DFT results

Task: estimate the PBE result for C2 N6 Nb4 Ta3 V1 (Cm, No. 8) (remark: doubtful: it includes the strain energy of another functional's geometry).
Answer: E_mix (ref. Ta3Nb4VN8 and Ta3Nb4VC8, both Cm) -28.31 meV per atom